We ran HSEsol on KSmF4 in Pnma and found that its magnetic moment is 0.83 μB per atom. We ran LDA+SOC on AgCoY2 in P4/mmm (remark: doubtful) and found that its magnetic moment is 0.04 μB per atom.